First-principles data

Calculations on an O atom (bonded to 1 In, 1 Ga and 2 Zn; 2.60 Å from the defect) at interstitial H (charge -1; as H on metal; nearest metals Zn at 1.8 Å, In at 1.9 Å, Zn at 2.5 Å, Ga at 2.8 Å and In at 3.1 Å) in a-InGaZnO4 at a low density of 5.53 g/cm³ with DFT-r2SCAN (remark: such values missed their lab check; a learned potential made the glass; usually not the lowest form at this charge) yield a quadrupole coupling C_Q of ¹⁷O of 3.82 MHz and a field-gradient asymmetry η of 0.58.